formula & space group & method & net magnetic moment [μB per atom] \\
\hline
tetragonal Fe$_{2}$Rh & P4/mmm, no. 123 & r2SCAN & 2.34 \\
GdYPt4Sn2 & P-6m2 & r2SCAN & 0.00 \\